We ran optB88-vdW on half-Heusler LiInGe and found that its near-Fermi-level density of states (DOS, window half-width ≈ 0.2 eV) is 0.051 states/eV per atom.
We ran MS-PBEl on WRu (Pmma) (on the lattice of WPt) and found that its near-Fermi-level density of states (DOS, window half-width ≈ 0.2 eV) is 1.214 states/eV per atom and its mean Fermi speed is 3.484 10⁵ m/s.